Computed values

Formula & Space group & System & Functional & Result & measured \\
\hline
monoclinic BaTiS$_3$ (barium titanium trisulfide) & Cc & - & DFT (r2SCAN) & elastic constant (C11) 72.3 GPa; elastic constant (C12) 29.7 GPa; elastic constant (C13) 15.4 GPa; elastic constant (C22) 77.5 GPa; elastic constant (C23) 16.4 GPa; elastic constant (C33) 117 GPa & - \\
trigonal RbVBr$_3$ & P-3c1 & - & r2SCAN+U+rVV10 & net moment 0.00 μB per atom & - \\
Ca2In3Sn & Pmm2 & 119Sn Mössbauer spectrum & DFT (r2SCAN) & isomer shift against CaSnO3 or SnO2 (Sn) 2.15 mm/s; quadrupole splitting (Sn) -0.43 mm/s; field gradient Vzz (Sn) 5.15 ×10²¹ V/m²; field gradient's asymmetry (Sn) 0.13 & - \\
tetragonal Ba$_4$AgIn$_3$ & P4/mmm & - & DFT (r2SCAN) & states at the Fermi level per eV per atom of its element (Ba 5d) 0.64; states at the Fermi level per eV per atom of its element (Ag 4d) 0.019; states at the Fermi level per eV per atom of its element (In 5s) 0.048; states at the Fermi level per eV per atom of its element (In 5p) 0.68 & - \\
tetragonal ScMg$_5$ & P4/mmm & - & DFT (r2SCAN) & site moments (Sc) 0.43 μB & - \\
rhombohedral CsK$_2$Au$_3$P$_2$ & R-3m & - & r2SCAN+rVV10 & electron mass (in the ab plane) 0.24 m_e; electron mass (along c) 0.46 m_e & - \\
orthorhombic Ta$_5$Ga & Cmmm & - & DFT (r2SCAN) & colour CIELAB (L*) 80; colour CIELAB (a*) 0.00; colour CIELAB (b*) 5; colour CIELAB (C*) 5 & - \\
ZrAg2Au & I-4m2 & - & DFT (r2SCAN) & states at the Fermi level 0.61 per eV per atom & - \\
RbYCdCl6 & P-31c & - & r2SCAN+rVV10 & mean Bader charge (Rb) 0.89 e; mean Bader charge (Y) 2.19 e; mean Bader charge (Cd) 1.24 e; mean Bader charge (Cl) -0.72 e & - \\
tetragonal V$_2$CoPd & P4/mmm & - & DFT (r2SCAN) & bulk modulus 172 GPa & - \\
monoclinic Ti$_2$NiPtSn$_2$ & Pm & - & DFT (r2SCAN) & elastic constant (C44) 66.6 GPa; elastic constant (C55) 66.5 GPa; elastic constant (C66) 67.2 GPa; elastic constant (C15) -3.8 GPa; elastic constant (C25) 6.0 GPa; elastic constant (C35) 1.0 GPa & - \\
monoclinic U$_4$PSe$_3$ & P2/m & - & DFT (r2SCAN) & volume 24.6 Å³ per atom & - \\
trigonal TlPtIO$_6$ & P312 & - & DFT (r2SCAN) & electrons per atom (filled shells, Tl 6s) 1.9; band centre from the valence band top (filled shells, Tl 6s) -2.35 eV; electrons per atom (filled shells, Tl 6p) 0.4; band centre from the valence band top (filled shells, Tl 6p) -3.48 eV; electrons per atom (filled shells, Pt 5d) 7.6; band centre from the valence band top (filled shells, Pt 5d) -3.57 eV & - \\
monoclinic C$_8$H$_5$Cl$_2$NO & P2$_1$/c & - & r2SCAN+rVV10 & volume 11.8 Å³ per atom & - \\
rutile vanadium(IV) oxide & - & - & hybrid DFT (HSE06) & computed band gap 1.87 eV & VO2 (phase not stated): band gap = 0.6 eV (insulating phase) \\
tetragonal BaIr$_2$Si$_2$ & I4/mmm & - & DFT (r2SCAN) & resistivity times mean free path along worst axis 35.6 ×10⁻¹⁶ Ω m² & - \\